Simulation summary

When the reaction O-H* + Hf(MeCp)2Me(OMe) → O-Hf(MeCp)2(OMe)* + CH4 (Hf(MeCp)2Me(OMe) = methoxo(methyl)bis(methylcyclopentadienyl)hafnium) at a full inhibitor layer of ethanol (bound by EtOH + OH* → C2H5O* + H2O; 5.9 per nm²), less one molecule per cell, on amorphous HfO₂ with 6.7 OH/nm² (1.19 nm² cell, gas at 10 Pa) is calculated with transition-state theory on optB88-vdW//r2SCAN+rVV10 (remark: not checked against measurements; a spectator ligand has slipped on or left its metal; one patch of a glass that a learned potential made; with estimated vibrations), the Arrhenius activation energy of the reaction from the adsorbed state at 250 °C is 2.39 eV, the log10[k(250 °C)/s⁻¹] for the adsorbed precursor state reacting is -13.0, the log10(k_rev/s⁻¹) at 250 °C is -4.8 and the log10 of the fraction of impinging molecules that react at 250 °C is -21.0.